Simulation summary

compound  symmetry  system  theory  remark  result  expt.
Na3TeF  Pm-3m  -  AMSET without the carriers' screening of phonons (r²SCAN's bands fitted to HSE06's, with spin-orbit coupling)  -  POP share of the total hole scattering rate at 900 K (pure crystal) 96 %; thermoelectric power factor (PF) anisotropy ratio, best/worst axis, with hole doping optimized for the best axis (AMSET, T = 900 K) 1.0; AMSET best-axis power factor S²σ at optimal hole doping at 900 K 12.0 μW/(cm K²); σ (p = 10¹⁹ cm⁻³, 900 K, AMSET) 2 S/cm; AMSET-calculated mobility at 900 K for a hole concentration of 10¹⁹ cm⁻³ 1 cm²/Vs  -
Bi5Rh2O12  C2/m  (20-1) surface  r2SCAN  -  surface formation energy 0.49 J m⁻²  -
Ga27As25N2  P1  -  r2SCAN  -  ε_inf 12.15; minimum optical phonon frequency at q = 0 57 cm^-1; wavenumber of the highest vibrational mode at the Brillouin zone center with TO–LO splitting 517 cm^-1; maximum principal static relative permittivity 15.1  -
Zr5Ge4  P41212  -  r2SCAN  -  E_f -0.92 eV per atom  -
CaAu6Bi2  P3m1  -  r²SCAN+rVV10, for the best-conducting or the mean polarisation  above a zero of ε1 at 0.27 eV that is too damped to count  lowest plasmon excitation energy (polarization-averaged or polarized along the best-conducting direction) 11.27 eV  -
SrBiO3  R3  -  perturbation theory (r²SCAN)  -  clamped-ion permittivity ε∞ used for AMSET transport calculations 4.6  -
tetragonal thallium indium telluride  I4/mcm  temperature: 300  PBEsol  -  κL along the c axis at 300 K from the phonon BTE with PBEsol 0.84 W/(m·K)  thermal conductivity 0.5 W/(m K) (TlSe type)
Ca2La2MgTi3O12  P1  -  an optimally tuned hybrid (PBE-based)  -  short-range HFX fraction αSR (tuned) 24.8 %; WF spread Ω for the orbital used to tune the hybrid 1.46 Å²  -
BaSe2S  P21  temperature: 600, bands: hse06, carriers: electrons, doping: 19  strained cells' stresses (r²SCAN+rVV10)  -  input longitudinal modulus for the AMSET calculation 73 GPa  -
Zn2HfO4  P4122  -  r²SCAN0  -  ε_inf 3.69; minimum optical phonon frequency at q = 0 63 cm^-1; wavenumber of the highest vibrational mode at the Brillouin zone center with TO–LO splitting 713 cm^-1  -
Mg4Pt2Cd  R-3m  -  r2SCAN  -  E_f -0.64 eV per atom  -
Mn3Al2B2  P2/m  wavelength: 532, thickness: 10  r²SCAN, from the optical spectrum  -  intraband plasma energy ħω_p 2.43 eV  -
NiCuAl  P4mm  (110) surface, no spin  r2SCAN  -  surface formation energy 1.70 J m⁻²  -
Pt3Si2  Cmcm  (130) surface  r2SCAN  -  work function Φ 5.07 eV  -
LaMnFeGe2  I-4m2  -  r2SCAN  -  incompressibility 86 GPa  -
Y2AsBr2  P-3m1  -  r2SCAN  -  average volume per atom 29.1 Å3/atom  -